Simulation summary

BeCd3S2Te2 [Cm] | r²SCAN | mean distance from the Be site to its 4 nearest neighbours 2.324 Å